Simulation summary

formula  space group  case  functional  remark  m_e* [m0]
MgBeGe2P3Sb  P1  -  DFT-r2SCAN  -  0.24
S1 Te1 W1  Pm  -  WC  -  0.54
digallium trisulfide  Cmc21  freestanding sheet, 1L  HISS  doubtful  0.64
WMoS2Se2  Pmc21  sheet, 2 layers  rev-vdW-DF2  -  0.65
NaLi2Ba3SbBi2  Amm2  -  WC  -  0.26
CdSnWO6  P42nm  -  DFT-PBEsol  -  0.73
S4 Sn1 Zn3  P-43m  -  DFT-PBEsol  doubtful: the gap is so narrow that the bands may be inverted  0.37
PdSiSe3  C2/m  -  r²SCAN+rVV10  -  0.38
Ba1 Br3 I3 Pb2  P-6  -  DFT (LDA)  -  0.66
Cs1 Hg1 Na1 Te2  I-4m2  -  DFT-PBEsol  -  0.08
Ir4Sb3AsTe4  P1  -  DFT-r2SCAN  -  0.76
Hg1 S1 Te4 Zn4  Imm2  -  DFT (LDA)  -  0.06
Ba2 Cd1 Sb2  Cmc21  -  DFT-PBEsol  -  0.16
Ni1 Se1 Si1  Pca21  -  DFT-HSE06  -  0.62
PoHgSe2  C2/m  sheet, 3 layers  revTPSS  -  0.32
Al1 As5 Ga2 In2  I-4m2  -  DFT-PBEsol  doubtful: the gap is so narrow that the bands may be inverted  0.02
Ca1 O5 Te1 Zn1  C2/c  -  BEEF-vdW  -  0.37
Bi2 La2 O4 Se1 Te1  Pm  -  DFT-r2SCAN  -  1.24
ordered Ba0.25Sr0.75O2  Pmm2  -  DFT-r2SCAN  -  1.68
K2 Mg1 Sn1 Te4  I-42m  -  revTPSS  -  0.39
Bi3 Cs3 S3 Se2 Te1  Cm  -  r²SCAN+rVV10  -  0.22
Al8 Ga1 N10 Sc1  C2/m  -  DFT-r2SCAN  doubtful  0.75
SiSe  Cmc21  -  MVS  -  0.39
C9 Ca9 Se1 Te2  P-62m  -  DFT-PBEsol  -  1.15